First-principles data

With r2SCAN, we obtain for Ni2CuB in C2/m a nearest neighbours (B–B) of 1.85 Å, a nearest neighbours (Ni–B) of 1.98 Å and a nearest neighbours (Cu–B) of 2.41 Å.
Calculations on barium platinum aluminum silicide (Ba2Pt6AlSi) in R-3m, no. 166 with r2SCAN yield a nearest neighbours (Pt–Si) of 2.41 Å, a nearest neighbours (Pt–Al) of 2.54 Å and a nearest neighbours (Ba–Pt) of 3.28 Å.